Calculated properties

We ran HSE06 on r²SCAN+rVV10 geometries on an unsupported (112) thin film of I41/amd anatase TiO2 with a thickness of 6 metal-atom layers (peroxide-type oxygen adsorption on both sides, 1 O per side per 29 Å² cell) (remark: not checked against measurements; the k-mesh can miss a band edge) and found that its bulk-referenced electron affinity (average of the two surfaces) is 5.38 eV.

We ran r²SCAN+rVV10 on a free-standing (112) film of 8 cation layers cut from tetragonal (P42/nmc) ZrO2 (indexed on a 3.6 × 3.6 × 5.2 Å cell, bare) (remark: not checked against measurements; it may have no barrier to the lower form; only metastable; the k-mesh can miss a band edge) and found that its bulk-referenced electron affinity (average of the two surfaces) is 1.67 eV.

We ran one-shot HSE06 on r²SCAN+rVV10 orbitals and geometries on a Pca2_1 HfO2 (111) slab in vacuum (3 cation layers) (bulk P ∥ c, clean slab) (remark: not checked against measurements; the k-mesh can miss a band edge) and found that its electron affinity from the bulk CBM at the positive polar surface is 1.34 eV and its bulk-referenced electron affinity (negative polarization face) is 2.53 eV.

When a freestanding Hf0.5Zr0.5O2 membrane with (100) faces and 6 cation layers, derived from the centrosymmetric Pbcn polymorph (2 H2O adsorbed on each side of the slab per 30 Å² cell, Hf and Zr on alternating planes, indexed to a 4.9 × 5.7 × 5.2 Å bulk cell) is calculated with one-shot HSE06 on r²SCAN+rVV10 orbitals and geometries (remark: not checked against measurements; sensitive to the arrangement of H; the k-mesh can miss a band edge), the bulk-referenced electron affinity (average of the two surfaces) is 1.86 eV.